[r2SCAN+D3(BJ)] ThTe₂I₂ (C2/m, no. 12), two-dimensional (2D) nanosheet, 1 monolayer: E_vac − E_CBM = 4.0 eV
[PBE+D4] ZnMg₂O₃ (Immm, no. 71), (010) face, slab thickness = 8.6 Å: E_vac − E_CBM = 2.7 eV
[DFT (PBE)] 3C-GaP, (110) face, slab thickness = 3.8 Å: E_vac − E_CBM = 3.7 eV; vs expt.: electron affinity 3.45 eV (single crystal, (110) face, cleaved surface, approximate preliminary value, photoemission)
[PBE+D3(BJ)] WSSe (P3̄m1, no. 164), two-dimensional (2D) nanosheet, 3 layers thick (remark: doubtful): E_vac − E_CBM = 4.3 eV
[HSE06@PBE] Ge₅Si (Imm2, no. 44), (010) face, 6.1 Å film with H-terminated surfaces: E_vac − E_CBM = 3.2 eV
[HSE03] Bi₃SbTe₆ (Cm, no. 8), two-dimensional (2D) nanosheet, 2 layers thick: E_vac − E_CBM = 4.4 eV
[revPBE+D3(BJ)] GaInN₂ (P3m1, no. 156), (112̄0) face, slab thickness = 5.0 Å: E_vac − E_CBM = 4.4 eV
[DFT-LDA] Zn₅S₃Se₂ (R3m, no. 160), (112̄0) face, slab thickness = 7.6 Å: E_vac − E_CBM = 3.8 eV